Computed values

When CsRbK<sub>2</sub>S<sub>2</sub> [P4mm, no. 99] is calculated with r²SCAN (remark: without LO-TO splitting), the ω<sub>max</sub>(Γ) is 193 cm-1.
When Hf<sub>2</sub>ZrSnSe<sub>8</sub> [P3m1, no. 156] is calculated with r2SCAN+D3(BJ) (remark: without LO-TO splitting), the ω<sub>max</sub>(Γ) is 267 cm-1.